Calculated properties

We ran a collision-limit estimate on PBE0-D3(BJ) on the gas-phase reaction [La(SMe)3]2 → 2 La(SMe)3 (remark: not checked against measurements) and found that its log10 of an upper bound on the high-pressure rate constant in s⁻¹ at 200 °C is -11.2, its log10 of an upper bound on the high-pressure rate constant in s⁻¹ at 300 °C is -5.9 and its log10 of an upper bound on the high-pressure rate constant in s⁻¹ at 400 °C is -2.2.